Q: What does r2SCAN give for delafossite CuAlO2 [R-3m, No. 166]?
A: The formation energy E_f of the most favorable swap defect between two different elements is 5.22 eV.

Task: estimate the r2SCAN result for ScAsTe [P4/nmm] (elements: metals).
Answer: formation energy E_f of the most favorable swap defect between two different elements 1.09 eV

Task: estimate the r2SCAN result for Cu3Au-type MnPt3.
Answer: formation energy E_f of the most favorable swap defect between two different elements 1.21 eV

Q: What does r2SCAN give for FeZn6 [C2/m, No. 12] (elements: metals)?
A: The formation energy E_f of the most favorable swap defect between two different elements is -0.45 eV.

Task: estimate the r2SCAN result for LaCu4AsP2 [P4/nmm, No. 129].
Answer: formation energy E_f of the most favorable swap defect between two different elements 2.17 eV

Q: What does r2SCAN give for Fe5CoGa2 [Pbam]?
A: The formation energy E_f of the most favorable swap defect between two different elements is 0.06 eV.

Task: estimate the r2SCAN+rVV10 result for KTlZrS3 [P21/m, No. 11].
Answer: formation energy E_f of the most favorable swap defect between two different elements 0.01 eV

Q: What does r2SCAN+rVV10 give for ThCr2Si2-type SrPd2Sb2 [I4/mmm, No. 139] (remark: another defect is cheaper)?
A: The formation energy E_f of the most favorable swap defect between two different elements is 1.92 eV.